{"compound": "the gas-phase dissociative electron attachment e⁻ + iPr → CH3CH⁻ + CH3", "system": "parent molecule: isopropyl radical", "method": "r2SCAN-D4//ωB97X-D3(BJ)", "remark": "not checked against measurements", "thermochemical threshold at 0 K [eV]": 3.72}
{"compound": "gas-phase dissociative electron attachment e⁻ + HfCp(NMe2) → Hf(NMe2) + Cp⁻", "method": "B2GP-PLYP-D3(BJ)//ωB97X-D3(BJ)", "remark": "not checked against measurements", "thermochemical threshold at 0 K [eV]": 2.42}
{"compound": "gas-phase ion-pair formation e⁻ + c-C4H2F6 → C4H2F5⁺ (SMILES F[C]1CC(F)(F)C1(F)F) + F⁻ + e⁻", "system": "parent molecule: 1,1,2,2,3,3-hexafluorocyclobutane", "method": "PBE0-D3(BJ)//ωB97X-D3(BJ)", "remark": "not checked against measurements", "thermochemical threshold at 0 K [eV]": 10.60}
{"compound": "dissociative attachment of a free electron to NiHCl (gas phase, products NiCl⁻ and H)", "method": "ωB97M-V//ωB97X-D3(BJ)", "remark": "not checked against measurements; a ground state's spin is unsure", "thermochemical threshold at 0 K [eV]": 1.00}